Calculated properties

Q: What does PET-OMat-S (machine-learned potential) give for cubic Mn6InGaC2 (Fm-3m) (+2% strain along [001], no Poisson relaxation)?
A: The lowest optical phonon at the zone centre (negative if imaginary) is 114.0 cm⁻¹.

Q: What does DFT-PBEsol give for orthorhombic titanium dioxide (Pmn2_1) (constrained to the HfO2 lattice) (remark: doubtful)?
A: The lowest optical phonon at the zone centre (negative if imaginary) is -158.8 cm⁻¹.

Q: What does DFT-PBEsol give for monoclinic In2Ga2AsSbP2 (Pm) (under 2 GPa)?
A: The lowest optical phonon at the zone centre (negative if imaginary) is 38.02 cm⁻¹.

Q: What does MACE-MPA-0 (machine-learned potential) give for trigonal Ir2Ni (P-3m1) (+2% strain along [11-20], no Poisson relaxation)?
A: The lowest optical phonon at the zone centre (negative if imaginary) is 84.50 cm⁻¹.

Task: estimate the DFT (r2SCAN) result for rhombohedral tin nitride (R-3m).
Answer: lowest optical phonon at the zone centre (negative if imaginary) -81.14 cm⁻¹

Task: estimate the r2SCAN+D3(BJ) result for 3R-tantalum diselenide (R3m) (applied [1-100]–[11-20] shear of +4.5%).
Answer: lowest optical phonon at the zone centre (negative if imaginary) 139.7 cm⁻¹

Task: estimate the HSE12s result for Ta2NbAsSb2 (Amm2).
Answer: lowest optical phonon at the zone centre (negative if imaginary) 101.3 cm⁻¹

Task: estimate the PET-OMat-S (machine-learned potential) result for tetragonal ScAu4 (I4/m) (uniaxially strained by +2.4% along [110]).
Answer: lowest optical phonon at the zone centre (negative if imaginary) 65.27 cm⁻¹

Q: What does DFT-PBEsol give for Ta6NiPt3 (Amm2) (+1.5% biaxial strain in the (100) plane)?
A: The lowest optical phonon at the zone centre (negative if imaginary) is -28.24 cm⁻¹.

Task: estimate the DFT-PBEsol result for tetragonal TiPd4 (I4/m).
Answer: lowest optical phonon at the zone centre (negative if imaginary) 125.3 cm⁻¹, resistivity from phonons at 300 K (in the basal plane) 68.34 μΩ cm, resistivity from phonons at 300 K (along c) 63.66 μΩ cm, electron-phonon coupling constant λ 0.440 and electrons' mean free path at 300 K 2.813 nm

Task: estimate the DFT-PBEsol result for cubic PdSi2 (Fm-3m).
Answer: lowest optical phonon at the zone centre (negative if imaginary) 250.2 cm⁻¹

Q: What does PET-MAD-S 1.6 (machine-learned potential) give for cubic Rb2ZnF6 (Fm-3m) (constrained to the Rb2HgF6 lattice)?
A: The lowest optical phonon at the zone centre (negative if imaginary) is 60.97 cm⁻¹.